DFT results

r²SCAN predicts that Pb3Si2O7 [R-3c] has a calculated energy gap of 3.11 eV. r2SCAN + SOC predicts that orthorhombic indium dibromide (InBr2) [Pnna, #52] has an Eg (r2SCAN+SOC) of 2.28 eV. r2SCAN+U gives monoclinic CeKO6VW [Cm, #8] an effective mass of holes in the b direction of 1.9 m_0 and a c-axis hole mass mh,c of 2.0 m_0. r2SCAN+rVV10 predicts that hexagonal PPt2Te2 [P6_3/mmc, #194] has a real part of the dielectric constant at a wavelength of 633 nm of -3.6 and a dielectric loss factor ε″ at 633 nm wavelength of 23.